Calculated properties

LAK on r2SCAN geometries predicts that a Ga atom (bonded to 5 O at 1.91 to 2.14 Å) in a-InGaZnO4 cooled at a rate of 3 × 10¹² K/s (defect-free, melt-quenched sample 3) (remark: such values missed their lab check; a learned potential made the glass) has a quadrupole coupling C_Q of ⁷¹Ga of -20.2 MHz.

optB88-vdW on rev-vdW-DF2 geometries gives an ordered monolayer of the aminosilane C15H35NSi (O-H* + R-SiMe2(NMe2) → O-SiMe2R* + HNMe2, R = undecyl) on α-cristobalite SiO2(101) surface with 4.9 single silanol groups per nm² (2.45 molecules/nm², 2 per cell) (remark: not checked against measurements) a reaction energy per molecule (from the uncoated surface and the gas, negative if favourable) of -2.01 eV.